{"compound": "Cs + W system (two neutral atoms in free space)", "system": "lowest-lying state found, central collision (b = 0), energy in the centre-of-mass frame", "method": "scalar-relativistic ωB97M-V", "remark": "not checked against measurements; lacks spin-orbit coupling, which matters here", "r_min at 1 eV [Å]": 2.301, "r_min at 3 eV [Å]": 2.123, "r_min at 10 eV [Å]": 1.855, "r_min at 30 eV [Å]": 1.587, "r_min at 100 eV [Å]": 1.286}